* amorphous Al2O3 with 7.2 OH per nm², reaction [C8H17O3P]H* + MoO2Cl2 → [C8H17O3P]MoO2Cl* + HCl at a full inhibitor layer of octylphosphonic acid (bound by OctPO3H2 → OctPO3H2*; 4.5 per nm²), less one molecule per cell,, 1.11 nm² cell, gas at 10 Pa: transition-state theory on HSE06-D3(BJ)//r2SCAN+rVV10 (remark: not checked against measurements; from a constrained structure, not a true saddle; one patch of a glass that a learned potential made; the products lie above the transition state; the reference layer relaxed to a lower form; the slab has a lower form; with estimated vibrations) Arrhenius activation energy of the reaction from the adsorbed state at 400 °C 0.57 eV, log10 of the first-order rate constant for reaction of the adsorbed species, in s⁻¹, at 400 °C 8.9, log10 of the reaction probability at 400 °C -3.1